First-principles data

Formula & Case & Functional & Remark & Barrier to migrate 10 Å from its lowest site [eV] \\
\hline
Al atom dissolved interstitially in amorphous Ga$_{2}$O$_{3}$ & in charge state +1, mean value across supercells & r²SCAN+rVV10 on r²SCAN geometries & not checked against measurements; a learned potential made the glass; charge or spin leaves the guest in some cells; a lower path may be missing & 3.45 \\
an extra Cu atom in amorphous SiBCN with 8% H & charge +1, mean over cells & PBEsol on r²SCAN geometries & not checked against measurements; the glass is a bond-switching model; the guest binds to a flaw of the glass in some cells; may be too low, as a lower state was found & 1.97 \\
interstitial Co in p-OSG (SiCOH), CH3/Si = 2/3 & in charge state +1, mean value across supercells & DD-PBE0 on r²SCAN geometries & not checked against measurements; the glass is a bond-switching model; a saddle is unconfirmed; a lower path may be missing & 0.93 \\
Tl atom dissolved interstitially in amorphous Si$_{3}$N$_{4}$ & in charge state +1, mean value across supercells & r2SCAN meta-GGA & not checked against measurements; a learned potential made the glass; the guest binds to a flaw of the glass in some cells; a lower path may be missing & 6.26 \\
an extra Ga atom in organosilicate glass (SiCOH) with CH2 as a quarter of its bridges & charge +1, mean over cells & PBEsol on r²SCAN geometries & not checked against measurements; the glass is a bond-switching model & 0.60 \\
Ga atom dissolved interstitially in amorphous SiO$_{2}$ & in charge state +1, mean value across supercells & r²SCAN+rVV10 on r²SCAN geometries & the same calculation in r2SCAN missed its lab check; a learned potential made the glass & 0.60 \\
one excess Ba atom in methyl-terminated silicate glass (SiCOH) having 2 methyl groups per 3 Si atoms & in charge state +2, mean value across supercells & r2SCAN meta-GGA & not checked against measurements; the glass is a bond-switching model; a saddle is unconfirmed & 1.75 \\
densified glassy SiO$_{2}$ with a single Li interstitial & in charge state +1, mean value across supercells & PBEsol on r²SCAN geometries & not checked against measurements; the glass is a bond-switching model & 0.75 \\
one excess Ir atom in methyl-terminated silicate glass (SiCOH) having 2 methyl groups per 3 Si atoms & in charge state 0, mean value across supercells & PBEsol on r²SCAN geometries & not checked against measurements; the glass is a bond-switching model; a saddle is unconfirmed; a lower path may be missing & 2.40 \\
Cu atom dissolved interstitially in amorphous HfO$_{2}$ & in charge state 0, mean value across supercells & r2SCAN meta-GGA & not checked against measurements; a learned potential made the glass; charge or spin leaves the guest in some cells; a lower path may be missing; a saddle is unconfirmed; an electronic state is unsure & 1.93 \\
Ir atom dissolved interstitially in amorphous HfO$_{2}$ & in charge state 0, mean value across supercells & r²SCAN+rVV10 on r²SCAN geometries & not checked against measurements; a learned potential made the glass; a lower path may be missing & 3.06 \\
one Zn atom inserted into an a-C:H network containing 36% hydrogen & in charge state 0, mean value across supercells & r²SCAN+rVV10 on r²SCAN geometries & not checked against measurements; the glass is a bond-switching model; a lower path may be missing & 2.10 \\
Cs atom dissolved interstitially in amorphous Si$_{3}$N$_{4}$ & in charge state +1, mean value across supercells & PBEsol on r²SCAN geometries & not checked against measurements; a learned potential made the glass; the guest binds to a flaw of the glass in some cells; a lower path may be missing & 7.18 \\
Be atom dissolved interstitially in amorphous Si$_{3}$N$_{4}$ & in charge state 0, mean value across supercells & r2SCAN meta-GGA & not checked against measurements; a learned potential made the glass; the guest binds to a flaw of the glass in some cells; a lower path may be missing & 3.20 \\
Rh atom dissolved interstitially in amorphous SiO$_{2}$ & in charge state +1, mean value across supercells & r²SCAN+rVV10 on r²SCAN geometries & the same calculation in r2SCAN missed its lab check; a learned potential made the glass & 0.69 \\
extra Al atom in borosilicate glass with four B to 15 Si & in charge state 0, mean value across supercells & PBEsol on r²SCAN geometries & not checked against measurements; the glass is a bond-switching model; a lower path may be missing & 1.88 \\
Al atom dissolved interstitially in amorphous SiBCN with 8% H content & in charge state +1, mean value across supercells & r²SCAN+rVV10 on r²SCAN geometries & not checked against measurements; the glass is a bond-switching model; the guest binds to a flaw of the glass in some cells; a lower path may be missing & 5.05 \\
Cu atom dissolved interstitially in amorphous Hf$_{2}$Si$_{2}$O$_{5}$N$_{2}$ & in charge state 0, mean value across supercells & r²SCAN+rVV10 on r²SCAN geometries & not checked against measurements; a learned potential made the glass; charge or spin leaves the guest in some cells & 1.64 \\
an extra Co atom in amorphous GeSe2 & charge 0, mean over cells & r2SCAN meta-GGA & not checked against measurements; a learned potential made the glass; charge or spin leaves the guest in some cells; the guest binds to a flaw of the glass in some cells; an electronic state is unsure & 1.70 \\
an extra Cu atom in organosilicate glass (SiCOH) with one methyl group to each Si & charge +1, mean over cells & r2SCAN meta-GGA & not checked against measurements; the glass is a bond-switching model; a saddle is unconfirmed & 0.96 \\
Ru atom dissolved interstitially in amorphous Si$_{4}$O$_{5}$N$_{2}$ & in charge state +1, mean value across supercells & r2SCAN meta-GGA & not checked against measurements; a learned potential made the glass & 2.13 \\
Cu atom dissolved interstitially in amorphous ZrSiO$_{4}$ & in charge state +2, mean value across supercells & HSE06 on r²SCAN geometries & not checked against measurements; a learned potential made the glass & 2.06 \\
K atom dissolved interstitially in amorphous Zn$_{2}$SiO$_{4}$ & in charge state +1, mean value across supercells & r²SCAN+rVV10 on r²SCAN geometries & not checked against measurements; a learned potential made the glass; a lower path may be missing & 2.54 \\
an extra Li atom in amorphous MgSiO3 & charge +1, mean over cells & r2SCAN meta-GGA & not checked against measurements; a learned potential made the glass & 1.49 \\
additional Rb atom in F-doped silica glass (SiOF) with 7% F & in charge state +1, mean value across supercells & r²SCAN+rVV10 on r²SCAN geometries & not checked against measurements; the glass is a bond-switching model & 1.23 \\
Ni atom dissolved interstitially in amorphous Al$_{2}$O$_{3}$ & in charge state +1, mean value across supercells & PBEsol on r²SCAN geometries & not checked against measurements; a learned potential made the glass; a lower path may be missing & 2.18 \\
extra Al atom in amorphous SiOₓ with x = 1.75 & in charge state +1, mean value across supercells & r²SCAN+rVV10 on r²SCAN geometries & not checked against measurements; the glass is a bond-switching model & 2.16 \\
Ga atom dissolved interstitially in amorphous Si$_{4}$O$_{5}$N$_{2}$ & in charge state 0, mean value across supercells & r2SCAN meta-GGA & not checked against measurements; a learned potential made the glass; charge or spin leaves the guest in some cells; a lower path may be missing & 3.04 \\
In atom dissolved interstitially in amorphous Al$_{3}$O$_{3}$N & in charge state +1, mean value across supercells & HSE06 on r²SCAN geometries & not checked against measurements; a learned potential made the glass & 3.64 \\
Li atom dissolved interstitially in amorphous ZrO$_{2}$ & in charge state +1, mean value across supercells & HSE06 on r²SCAN geometries & not checked against measurements; a learned potential made the glass & 2.26 \\
Ga_i in a-SiCN:H ([H] = 21 at.%) & in charge state 0, mean value across supercells & DD-PBE0 on r²SCAN geometries & not checked against measurements; the glass is a bond-switching model; charge or spin leaves the guest in some cells; the guest binds to a flaw of the glass in some cells & 3.55 \\
added sodium atom in amorphous SiO$_{2}$ of low density & in charge state +1, mean value across supercells & DD-PBE0 on r²SCAN geometries & not checked against measurements; the glass is a bond-switching model & 0.41 \\